Calculated properties

## gaseous BBr2(SH)⁺, doublet, cation of: dibromo(sulfanyl)borane
ωB97X-D3(BJ) results
zero point energy (ZPE): 0.395 eV
lowest vibrational frequency in the harmonic approximation: 132 1/cm
max. harmonic vib. freq.: 2678 1/cm

## gaseous GaF3(OMe2)⁺, doublet, in loosely held pieces, cation of: (dimethyl ether)trifluorogallium
ωB97X-D3(BJ) results
zero point energy (ZPE): 2.289 eV

## gaseous AsH3, name: arsine
ωB97X-D3(BJ) results
zero point energy (ZPE): 0.609 eV

## gaseous triazole, name: 1,2,4-triazole
ωB97X-D3(BJ) results
zero point energy (ZPE): 1.651 eV
lowest vibrational frequency in the harmonic approximation: 575 1/cm
max. harmonic vib. freq.: 3693 1/cm

## gaseous Ta(OMe)5⁻, doublet, anion of: pentamethoxotantalum
ωB97X-D3(BJ) results
remark: the ion is at best metastable
zero point energy (ZPE): 5.617 eV

## gaseous AlMe2Br⁻, doublet, anion of: bromodimethylaluminium
ωB97X-D3(BJ) results
zero point energy (ZPE): 1.940 eV

## gaseous BCl3(NH3), name: amminetrichloroboron
ωB97X-D3(BJ) results
zero point energy (ZPE): 1.335 eV
lowest vibrational frequency in the harmonic approximation: 205 1/cm
max. harmonic vib. freq.: 3581 1/cm

## gaseous Pt(C2H4)(CO)2, name: dicarbonyl(ethylene)platinum
ωB97X-D3(BJ) results
zero point energy (ZPE): 1.918 eV

## gaseous Mo(SiMe3)F5⁻, doublet, in loosely held pieces, anion of: pentafluoro(trimethylsilyl)molybdenum
ωB97X-D3(BJ) results
remark: lacks the spin-orbit correction
zero point energy (ZPE): 3.311 eV

## gaseous In(tBu)3⁻, doublet, anion of: tris(tert-butyl)indium
ωB97X-D3(BJ) results
zero point energy (ZPE): 9.820 eV

## gaseous Ni(dmamp), name: (1-dimethylamino-2-methyl-2-propoxo)nickel
ωB97X-D3(BJ) results
zero point energy (ZPE): 5.476 eV

## gaseous SbOCl2⁻, singlet, anion of: dichlorooxoantimony
ωB97X-D3(BJ) results
zero point energy (ZPE): 0.120 eV

## gaseous WCl5(C2H4)⁺, singlet, cation of: pentachloro(ethylene)tungsten
ωB97X-D3(BJ) results
zero point energy (ZPE): 1.704 eV

## gaseous Al(GeH3)Cl2, name: dichloro(germyl)aluminium
ωB97X-D3(BJ) results
zero point energy (ZPE): 0.734 eV
lowest vibrational frequency in the harmonic approximation: 22 1/cm
max. harmonic vib. freq.: 2186 1/cm

## gaseous tBuSH⁻, doublet, in loosely held pieces, anion of: tert-butanethiol
ωB97X-D3(BJ) results
remark: the ion is at best metastable
zero point energy (ZPE): 3.396 eV

## gaseous Hf(MeCp)(NMe2), name: (dimethylamido)(methylcyclopentadienyl)hafnium
ωB97X-D3(BJ) results
remark: a ground state's spin is unsure
zero point energy (ZPE): 5.268 eV